Simulation summary

gallium arsenide (GaAs), S_As–As_Ga pair, charge +1
functional: r²SCAN
remark: such values missed their lab check; one k-point can split like atoms by about 0.3 eV
initial-state As 3d core-level shift ΔE_B with respect to the perfect crystal for the atom at 1.5 Å from the defect centre: 1.20 eV
As 3d binding-energy shift from the defect-free crystal in the initial-state approximation (average of 3 atoms 3.4 Å from the defect center): 0.62 eV
As 3d binding-energy shift from the defect-free crystal in the initial-state approximation (average of 3 atoms 4.9 Å from the defect center): 0.15 eV